Computed values

[revTPSS] Ta3Cu2Al3 in P3m1: density of states within about 0.2 eV of the Fermi level = 0.424 states/eV per atom
[HISS] AgLaSn in I4/mmm: theoretical band gap = 0.00 eV
[HSE06+D3(BJ)] WNbS4 in P-6m2 (remark: without LO-TO splitting): top optical phonon = 452 cm⁻¹
[r²SCAN] Ba2TlInBr5Cl in P1: volume = 42.0 Å³ per atom
[r2SCAN+SOC] InGa3P2Sb2 in C2: mean electron mass = 0.06 electron masses
[GGA-PBEsol] Ba3Ti2O7 in I4/mmm: energy of formation = -3.15 eV per atom
[HISS] YLu3Sb2Te2 in Cm: theoretical band gap = 0.00 eV
[r²SCAN] Ga5AlSb6 in Pmm2 (remark: doubtful): mean electronic relative permittivity = 14.38, long-wavelength refractive index (mean over directions) = 3.792